compound  symmetry  functional  cell volume per atom [Å³ per atom]
K2Zr6O13  C2/m  r2SCAN  15.6